First-principles data

When tetragonal Sc4Ir5Ga (space group P4/mmm, No. 123) is calculated with DFT (r2SCAN), the spectral position of the reflectivity minimum is 410 nm and the R at the reflectance dip is 32 %.
We ran DFT (r2SCAN) on orthorhombic Sr3Al3Si2 (space group Cmcm, No. 63) and found that its spectral position of the reflectivity minimum is 740 nm and its R at the reflectance dip is 42 %.
We ran r²SCAN+rVV10 on orthorhombic Ba3GeCl2 (space group Immm, No. 71) and found that its spectral position of the reflectivity minimum is 580 nm and its R at the reflectance dip is 23 %.
We ran r²SCAN+rVV10 on orthorhombic Ba2PdBi3 (space group Pmm2, No. 25) and found that its spectral position of the reflectivity minimum is 740 nm and its R at the reflectance dip is 42 %.
When rhombohedral Ti2PSe (space group R3m, No. 160) is calculated with DFT (r2SCAN), the spectral position of the reflectivity minimum is 460 nm and the R at the reflectance dip is 35 %.
When tetragonal HoMn2Si2 (space group I4/mmm, No. 139) is calculated with DFT (r2SCAN), the spectral position of the reflectivity minimum is 510 nm and the R at the reflectance dip is 44 %.
When Y2Zn2Al (space group Cmmm) is calculated with DFT (r2SCAN), the spectral position of the reflectivity minimum is 540 nm and the R at the reflectance dip is 45 %.
We ran DFT (r2SCAN) on orthorhombic Sc2InO (space group Cmcm, No. 63) and found that its spectral position of the reflectivity minimum is 420 nm and its R at the reflectance dip is 44 %.
We ran DFT (r2SCAN) on trigonal Pa2O2Se (space group P-3m1, No. 164) and found that its spectral position of the reflectivity minimum is 510 nm and its R at the reflectance dip is 35 %.
When orthorhombic Fe6NiIr (space group Cmmm, No. 65) is calculated with DFT (r2SCAN), the spectral position of the reflectivity minimum is 400 nm and the R at the reflectance dip is 51 %.
When Co2Al2Ge (space group P-3m1) is calculated with DFT (r2SCAN), the spectral position of the reflectivity minimum is 470 nm and the R at the reflectance dip is 33 %.
We ran DFT (r2SCAN) on tetragonal RhPdZn6 (space group P4/mmm, No. 123) and found that its spectral position of the reflectivity minimum is 520 nm and its R at the reflectance dip is 39 %.